DFT results

Compound, Space group, Theory, Mean atomic volume [Å³ per atom]
Mo₃Ge, No. 194, hybrid DFT (HSE06), 15